Simulation summary

DFT (r2SCAN) predicts that manganese diffusing interstitially in niobium (Im-3m, #229) (remark: not checked against measurements; a lower path may be missing; activation energies built on it missed their lab check) has a migration barrier (in all three dimensions) of 0.14 eV.

hybrid DFT (HSE06) gives chlorine in an interstitial position in rhombohedral lanthanum aluminate (R-3c, #167) (remark: the guest may have taken a host atom's site) a distance from the Cl atom to its nearest neighbour, Al (charge +2) of 2.22 Å, a distance from the Cl atom to its nearest neighbour, Al (charge +1) of 2.22 Å and a distance from the Cl atom to its nearest neighbour, Al (charge -1) of 2.21 Å.

hybrid DFT (HSE06) gives cobalt in an interstitial position in 1T-hafnium disulfide a distance from the Co atom to its nearest neighbour, S (charge +2) of 2.50 Å and a distance from the Co atom to its nearest neighbour, S (charge +1) of 2.51 Å.

transition-state theory with Eckart tunneling on r2SCAN-D4//ωB97X-D3(BJ) predicts that MoO2F2 + BCl3 → MoO2ClF + BCl2F (gas-phase ligand exchange) (remark: not checked against measurements) has a log10 of the rate constant in cm³ molecule⁻¹ s⁻¹ (100 °C, high-pressure limit) of -16.5, a log10 of the rate constant in cm³ molecule⁻¹ s⁻¹ (200 °C, high-pressure limit) of -16.1, a log10 of the rate constant in cm³ molecule⁻¹ s⁻¹ (300 °C, high-pressure limit) of -15.8 and a log10 of the rate constant in cm³ molecule⁻¹ s⁻¹ (400 °C, high-pressure limit) of -15.5.